Computed values

Formula; Space group; System; Functional; Calculated E_gap [eV]
TaWC2; P-6m2; (11-20) slab, 5.9 Å film; PBEsol; 0.00
SrCd2Ge2; I4/mmm; (100) slab, 4.5 Å film; HISS; 0.00
BaCuAs; P213; (001) slab, 9.9 Å film; HSE06; 1.44
Mg2ZrRh; P4mm; (110) slab, 9.2 Å film; PBEsol; 0.00
MgPt5Al2; I4/mmm; (100) slab, 10.0 Å film; HSE12; 0.00
SrPt2Si; P6222; (11-20) slab, 4.1 Å film; HSE12s; 0.00
Pd8AgZn2; -; thin (010)-oriented layer, about 10 Å thick (on the ordered crystal's own axes); HSE06; 0.00
NaRhS2; P-3m1; (11-20) slab, 7.2 Å film; GW (G0W0@r²SCAN); 1.47
SrWO4; Cmc21; -; HSE06; 3.61
GaAl4P4As; Imm2; -; r2SCAN; 1.66
LiScF4; I41/a; (001) surface, 7.5 Å film; r²SCAN+rVV10; 6.74
Mn2IrO4; Cmmm; -; rSCAN; 0.00